PBE predicts that SnGeSi4O12 (space group C2) has a formation energy referenced to the C2 phases of GeSi2O6 and SnSi2O6 of 3.446 meV atom⁻¹.